Simulation summary

According to r²SCAN+D3(BJ)-ATM, In5B2PSb6 [R3m] (remark: doubtful: it includes the strain energy of another functional's geometry) has a ΔE_f of 0.12 eV atom⁻¹.
According to r²SCAN+rVV10, GaRh3 [I4/mmm] has a ΔE_f of -0.36 eV atom⁻¹.
According to r²SCAN, AgRbBi2S4 [C2] has a ΔE_f of -0.54 eV atom⁻¹.
According to AM05, rubidium arsenide [Fm-3m] has a ΔE_f of -0.33 eV atom⁻¹.